DFT results

| compound | space group | case | functional | computed smallest direct gap [eV] |
|---|---|---|---|---|
| InAlO3 | R32 | -4.5% biaxial strain in the (0001) plane, other dimensions held | DFT (PBEsol) | 3.560 |